Tetrakis(dimethylamido)hafnium adsorbed on a full inhibitor layer of pinacolborane (bound by HBpin + H* → BC6H12O2* + H2; 3.3 per nm²), less one molecule per cell, on amorphous HfO2 with 6.7×10¹⁴ OH/cm² (slab cell with a surface area of 1.19 nm²) was studied in transition-state theory on rev-vdW-DF2//r²SCAN+rVV10 (remark: not checked against measurements; one patch of a glass that a learned potential made; with estimated vibrations), where its Arrhenius activation energy of molecular desorption (250 °C) equals 0.71 eV, its log10 of the rate constant of molecular desorption in s⁻¹ (150 °C) equals 10.6 and its log10 of the rate constant of molecular desorption in s⁻¹ (250 °C) equals 12.2.